Within r²SCAN+rVV10, yttrium rhodium telluride (Y₃RhTe₄) (I4̄2d, no. 122) is found to have an E_form of -1.46 eV per atom.
KAg3Cd(CN)6 (P312) was studied in r²SCAN, where its ρ equals 3.10 g/cm3, its energy above the convex hull of competing phases equals 310 meV/atom and its crystal binding energy relative to isolated atoms equals 4.79 eV per atom.
Within r²SCAN+U, rubidium lithium iron oxide (Rb₁₀Li₄Fe₅O₂₀) (Cmc2₁, no. 36) is found to have an E_form of -1.55 eV per atom.
Within r²SCAN, Hf6PdSb (Fm-3m) is found to have a ρ of 13.14 g/cm3, an energy above the convex hull of competing phases of 104 meV/atom, a crystal binding energy relative to isolated atoms of 5.91 eV per atom and a density of states at the Fermi energy of 0.66 per eV per atom.
Within DD-r²SCANH, magnesium phosphide (MgP₂) (P2₁/c, no. 14) is found to have a computed band gap of 1.87 eV.
Within r²SCAN, Mn2RuRh (Fm-3m) is found to have a maximum local moment m_max of 3.63 Bohr magnetons, a μ_0M of 0.00 T, an absolute DOS spin polarization at E_F of 0.0 % and an energy by which FM order is favored over the best competing order of -13 meV per magnetic atom.
strontium beryllium oxide (SrBe₄O₅) (P1, no. 1) was studied in r²SCANh, where its magnetic moment per atom equals 0.00 Bohr magnetons per atom.
intermetallic Ta₂W₃Re₂Ni₂ (I4/mmm, no. 139) was studied in r²SCAN, where its energy above the convex hull of competing phases equals 58 meV/atom.
Br2·H2O (Cmcm) was studied in r²SCAN+rVV10, where its ρ equals 3.34 g/cm3, its energy above the convex hull of competing phases equals 66 meV/atom and its crystal binding energy relative to isolated atoms equals 2.67 eV per atom.
Within r²SCAN, ZrMnAl (P63/mmc) is found to have a computed band gap of 0.00 eV.
Within r²SCAN+D3, LiSrBi (Pnma) is found to have a magnetic moment per atom of 0.00 Bohr magnetons per atom.
Within HSE, ScHCl₂ (Immm, no. 71) is found to have a computed minimum direct energy gap of 3.87 eV.
Within r²SCAN+U, iron oxyhydroxide (FeO(OH)) (P31m, no. 157) is found to have an E_form of -1.47 eV per atom. When FeO(OH) (goethite (α), Pnma) is measured, the formation enthalpy is -559.3 kJ/mol (298 K).
Within DD-RSH-CAM with spin-orbit coupling, strontium magnesium nitride (SrMg₂N₂) (P3̄m1, no. 164) is found to have a computed excess of the smallest direct bandgap over the fundamental bandgap at the DD-RSH-CAM level of 0.00 eV.
MgNi6 (R-3) was studied in r²SCAN, where its computed band gap equals 0.00 eV.
Within GGA-PBE, intermetallic Pd₂Sn (Pnma, no. 62) is found to have a magnetic moment per atom of 0.00 Bohr magnetons per atom.